Simulation summary

formula	space group	case	functional	remark	result	experiment
Y6Al2N	Fm-3m	-	MS-B86bl	-	density of states within about 0.2 eV of the Fermi level 0.789 states/eV per atom	-
ordered Co2Ge0.5Si0.5	P4/mmm	-	LDA	-	density of states within about 0.2 eV of the Fermi level 1.575 states/eV per atom; spin polarisation near the Fermi level -26.29 %; largest spin moment on one atom 0.187 μB	-
Mn2Fe3	Fmmm	at 12 GPa	r2SCAN	-	density of states within about 0.2 eV of the Fermi level 0.955 states/eV per atom; spin polarisation near the Fermi level 51.55 %; largest spin moment on one atom 2.633 μB	-
NbNi3	Pmmn	(010) plane strained biaxially by +0.8%	PBEsol	-	density of states within about 0.2 eV of the Fermi level 0.653 states/eV per atom; energy relative to the unstrained cell 2.029 meV/atom; mean in-plane stress, positive in tension 3.386 GPa	-
A15 V3Pt	-	ε_[110] = -1.5%, uniaxial	PBEsol	-	density of states within about 0.2 eV of the Fermi level 1.401 states/eV per atom; energy relative to the unstrained cell 2.408 meV/atom; uniaxial stress, positive in tension -3.958 GPa	-
Li2TlAsTe4	I-42m	-	LDA	doubtful: it relaxed to a cell whose proportions differ from the given one's by over 8%	density of states within about 0.2 eV of the Fermi level 0.171 states/eV per atom; elastic constant C11 49.28 GPa; elastic constant C12 30.66 GPa; elastic constant C13 19.23 GPa; elastic constant C33 34.17 GPa; elastic constant C44 -1.96 GPa	-
Ti2Pd2Ni2InAl	P-4m2	-	HSE06	-	density of states within about 0.2 eV of the Fermi level 0.547 states/eV per atom	-
TaRh	Pmma	-	HSE06	-	density of states within about 0.2 eV of the Fermi level 0.607 states/eV per atom; mean Fermi velocity 5.385 10⁵ m/s	-
BaInAlGe2	P3m1	-	HSE06	-	density of states within about 0.2 eV of the Fermi level 0.050 states/eV per atom	-
barium silicide	P6/mmm	-	revTPSS	-	density of states within about 0.2 eV of the Fermi level 0.570 states/eV per atom; mean Fermi velocity 5.669 10⁵ m/s	-
L12 TiNi3	-	-	r2SCAN	-	density of states within about 0.2 eV of the Fermi level 0.368 states/eV per atom; mean Fermi velocity 2.239 10⁵ m/s	-
Cu3Au-type VPt3	-	ε_[001] = -1.5%, uniaxial	r2SCAN	-	density of states within about 0.2 eV of the Fermi level 0.936 states/eV per atom; spin polarisation near the Fermi level 61.62 %; largest spin moment on one atom 1.729 μB; energy relative to the unstrained cell 2.564 meV/atom; uniaxial stress, positive in tension -3.663 GPa	unstrained VPt3 (phase not stated): ordered moment 1 μB (for V, 1.7 K, atomically ordered)
TaSiGe	P3212	-	r2SCAN	-	density of states within about 0.2 eV of the Fermi level 0.326 states/eV per atom	-
BaAgGa3	I4mm	+2.4% (001) biaxial strain, out-of-plane dimension fixed	r2SCAN+D3(BJ)	-	density of states within about 0.2 eV of the Fermi level 0.406 states/eV per atom; energy relative to the unstrained cell 9.046 meV/atom; mean in-plane stress, positive in tension 2.639 GPa	-
AgLa2Zn3Al4	P-4m2	-	r2SCAN	-	density of states within about 0.2 eV of the Fermi level 0.326 states/eV per atom	-
Mo4CuAl3	P3m1	using the Ti4CuAl3 cell parameters	r2SCAN	-	density of states within about 0.2 eV of the Fermi level 0.793 states/eV per atom	-